Calculated properties

initially bare Si0.5Ge0.5(100), with buckled dimers (p(2×2)), after adsorbing 0.8 HCl per nm², 1.23 nm² cell / r2SCAN+rVV10 (remark: from a provisional projection; one random arrangement of the alloy) / average Cl–Si ICOHP of added Cl bonded to 1 Si: -6.98 eV / mean Cl-Si bond order (ICOBI) for added Cl bonded to 1 Si: 0.88
4H-SiC(0001), with one H on each top Si atom, after adsorbing 1.0 HCl per nm², 0.98 nm² cell / r2SCAN+rVV10 (remark: a rebuilt layer, which a real surface needn't reach; from a provisional projection; on the hexagonally stacked one of this polytype's two terraces) / average Cl–Si ICOHP of added Cl bonded to 1 Si: -7.16 eV / mean Cl-Si bond order (ICOBI) for added Cl bonded to 1 Si: 0.83
OH/NH-terminated β-Si3N4(0001) (6.0/6.0 per nm²) after swapping 4.0 OH per nm² for Cl, 1.50 nm² cell / r2SCAN+rVV10 (remark: from a provisional projection; the starting surface has a lower form) / average Cl–Si ICOHP of added Cl bonded to 1 Si: -7.45 eV / mean Cl-Si bond order (ICOBI) for added Cl bonded to 1 Si: 0.84